PBEsol on r2SCAN geometries gives an Zn atom occupying an Ni site in amorphous Ni55W45 (average over sites) (remark: not checked against measurements; a learned potential made the glass; some hops end in hardly any well; only 1 site gave a value; sites were chosen for an easy hop of the host's atom) a migration energy for exchange with a neighbouring Ni vacancy of 1.74 eV.